| formula | symmetry | case | method | remark | result |
|---|---|---|---|---|---|
| In4P3Sb | P1 | neutral In vacancy (site 2 of 4), 32-atom cell | HSE06 | - | computed widest gap near the Fermi level 0.624 eV; computed gap between filled and empty levels 0.000 eV |
| Y2PdAu3Ga4 | P-4m2 | neutral antisite gold on the yttrium sublattice (Au(Y)), 30-atom cell | r²SCAN | - | density of states within about 0.4 eV of the Fermi level 0.396 states/eV per atom |
| MgCdHf2Pt3 | Pm | - | AM05 | - | density of states within about 0.4 eV of the Fermi level 0.450 states/eV per atom |
| HfRuRhIn | F-43m | neutral antisite ruthenium on the hafnium sublattice (Ru(Hf)), 32-atom cell, from the pure elements | r²SCAN | - | defect formation energy 3.96 eV |
| Rh4Co5 | I4/mmm | Fe substituting for Co (next to 8 Co and 4 Rh), 1 in 15 | r²SCAN | - | density of states within about 0.4 eV of the Fermi level 0.911 states/eV per atom; spin polarisation near the Fermi level -45.62 %; net spin moment of the cell 42.72 μB; largest spin moment on one atom 3.184 μB |
| HfAsP | P4/nmm | Sc substituting for Hf, 1 in 8 | r²SCAN+SOC | doubtful: it includes the strain energy of another functional's geometry | substitution energy -0.10 eV |
| TaMo2W6 | Imm2 | - | r²SCAN | - | density of states within about 0.4 eV of the Fermi level 0.386 states/eV per atom; energy of mixing from TaW8 and TaMo8 in the I4/mmm structure -8.269 meV/atom |
| Ba4N2FBr | R-3m | substitutional oxygen impurity at the nitrogen site (O(N)), 1 in 8 | r²SCAN+rVV10 | doubtful | net spin moment of the cell 0.332 μB; largest spin moment on one atom 0.010 μB |
| SrAg2S2 | P-3m1 | (0001) surface plane, 6.9 Å film | PBEsol | - | surface energy 0.39 J/m2 |
| CaZn | Cmcm | neutral hydrogen interstitial (H(i)), 24-atom cell | r²SCAN | - | density of states within about 0.4 eV of the Fermi level 0.677 states/eV per atom |
| Li2InGaS4 | I-4 | - | SevenNet-0 (machine-learned potential) | - | shear modulus (Hill average) 17.54 GPa; Young's modulus (Hill average) 44.97 GPa; elastic constant C11 46.63 GPa; elastic constant C12 23.31 GPa; elastic constant C13 29.43 GPa; elastic constant C33 54.85 GPa |
| Ta3TiC3Si | Cm | neutral Ta vacancy (site 3 of 3), 24-atom cell, from the pure elements | r²SCAN | doubtful: this method may have relaxed the cell to another structure than the given one | defect formation energy 4.34 eV |